Computed values

cubic MoW3 (Fm-3m); SevenNet-0 (machine-learned potential); mixing energy relative to Mo and W in the Im-3m structure -25.15 meV atom⁻¹
cubic Mo3W (Fm-3m); WC (remark: doubtful: it includes the strain energy of another functional's geometry); mixing energy relative to Mo and W in the Im-3m structure -4.292 meV atom⁻¹